Simulation summary

Within r²SCAN, AlPSe<sub>2</sub>S<sub>2</sub> (No. 16) is found to have a n<sub>a</sub> of 2.067, a refractive index for light polarized along the b axis of 2.132 and a n (E ∥ c) of 2.005.
Within r²SCAN, Sm<sub>3</sub>Si<sub>6</sub>N<sub>11</sub> (No. 100) is found to have a refractive index n<sub>⊥</sub> for polarisation normal to c of 2.253 and a n (E ∥ c) of 2.191.